DFT results

Compound	Symmetry	Theory	Quasiparticle weight at valence top	Quasiparticle weight at conduction bottom	Theoretical band gap with spin-orbit coupling [eV]
Sn₇GeO₁₆	Immm	GW (G0W0@r2SCAN)	0.77	0.84	3.33